DFT results

Compound  Space group  Method  Lowest optical phonon at the zone centre (negative if imaginary) [cm⁻¹]  Mean electronic relative permittivity  Long-wavelength refractive index (mean over directions)  Birefringence (extraordinary less ordinary index)
Na2AlBZrO6  R3m  PBE  -182.7  3.237  1.799  -0.112